DFT results

TASK run on interstitial-type N defect near the boundary of non-crystalline HfO2 on non-crystalline InGaZn4O7, 0.6 Å into the amorphous HfO2 from interface 2, bonded to 3 O at charge +5, bonded to 1 Hf + 1 In + 1 O + 1 Zn at charge -1 (remark: one site in one model; a metastable level in HSE06; includes a wider rearrangement of the stack; the same calculation in HSE06 missed its lab check) finished: +1/0 CTL referenced to the VBM of amorphous InGaZn4O7 = 1.97 eV